Within r2SCAN, CeY3Ru3 [R3m] is found to have a worst-axis ρ0λ of 22.7 ×10⁻¹⁶ Ω m².

Pt2SnSi [Pmmn] was studied in r2SCAN, where its worst-axis ρ0λ equals 18.9 ×10⁻¹⁶ Ω m².